Calculated properties

MgV2P2O10 (C2/m), neutral O vacancy (site 1 of 4), 30-atom cell by PBEsol -> total spin magnetic moment of the cell 6 μ_B